Computed values

[HSE06] Zr2N2Te (P-3m1), Ta substituting for Zr, 1 in 12: density of states within about 0.4 eV of the Fermi level = 0.100 states/eV per atom
[HISS] TiGaAl intermetallic (I41/amd), Nb-for-Ti substitution, 1 in every 8 substituted: density of states within about 0.4 eV of the Fermi level = 0.322 states/eV per atom
[evGW0@r²SCAN] SrAg6F8 (R-3), Cl substituting for F (7-fold site), 1 in 24: calculated widest gap near the Fermi level = 2.923 eV, calculated gap between filled and empty levels = 2.923 eV
[rMS-RPBEl] Mg4Co (C2/c), (001) surface, 15.6 Å film: net moment = 0.20 μB per atom
[r2SCAN] Ru2CoNi3Al6 intermetallic (P3m1), neutral Al-on-Ru antisite (next to 8 Al, 3 Ni and 3 Ru), 48-atom cell, chemical potentials of the pure elements: defect formation energy = 1.03 eV
[HSE06] AlSn4 intermetallic, thin film exposing the (001) face, slab thickness of about 13 Å: work function = 4.29 eV
[r2SCAN] CsK2ScP2O8 (P-3m1), Ca-for-K substitution, 1 in every 4 substituted (remark: doubtful): net spin moment of the cell = 1 μB
[PBEsol] Ti4NiBi2 intermetallic (I4/mcm), (101) surface plane, 10.8 Å thick film: surface energy = 1.65 J/m²
[vdW-DF-cx] Li2CaGe (Fm-3m), neutral Li vacancy, 64-atom cell, from the pure elements (remark: doubtful: it includes the strain energy of another functional's geometry): defect formation energy = -0.26 eV
[PBEsol] potassium manganese mercury chloride (K2MnHgCl6) (P-1), (110) surface plane, 3.6 Å thick film (remark: not the ground state): electron affinity = 3.64 eV
[r2SCAN] K2H6CoP2O8 (C2/m), neutral H vacancy (next to 1 P), 38 atoms per supercell (remark: doubtful): calculated widest gap near the Fermi level = 1.577 eV, calculated gap between filled and empty levels = 1.577 eV
[LDA] YCu4Ga6 intermetallic (P-6m2): density of states within about 0.4 eV of the Fermi level = 0.328 states/eV per atom
[HSE06] wolframite-type ScTaO4 (P2/c), Ce-for-Sc substitution, 1 in every 4 substituted (remark: doubtful: it includes the strain energy of another functional's geometry): substitution energy = -0.05 eV
[r2SCAN] lanthanum zinc silicide (LaZnSi) (Cmcm): bulk modulus = 81 GPa
[PBEsol] CuO2Br (R-3m) (remark: doubtful): energy of formation = -0.30 eV per atom
[r2SCAN] In5N2PAs2 (Imm2), (100) surface plane, 3.9 Å thick film: calculated band gap = 1.70 eV
[PBEsol] Ti2RhPtCu2Al2 (P-4m2), neutral Cu vacancy (site 2 of 2), 32 atoms per supercell: density of states within about 0.4 eV of the Fermi level = 0.612 states/eV per atom
[HSE06+D3] HfTiPtS6 (P3m1): calculated widest gap near the Fermi level = 1.055 eV, calculated gap between filled and empty levels = 1.055 eV
[HSE06] Ni4Cu intermetallic (I4/m): calculated band gap = 0.00 eV
[PBEsol] NiCuAl3 intermetallic, thin film exposing the (11-20) face, slab thickness of about 8 Å: density of states within about 0.2 eV of the Fermi level = 0.488 states/eV per atom
[r2SCAN] VPt7 intermetallic (I4/mmm), (100) surface plane, 3.9 Å thick film: net moment = 0.06 μB per atom
[rVV10] calcium silicide (CaSi3) (I4/mmm): density of states within about 0.4 eV of the Fermi level = 0.344 states/eV per atom
[PET-OMat-S (machine-learned potential)] TiV2Ir intermetallic (F-43m): volume = 14.1 Å³ per atom
[rSCAN] aluminum indium oxide (AlIn3O4) (Amm2): energy of mixing from InO and AlO in the I4/mmm structure = -20.10 meV/atom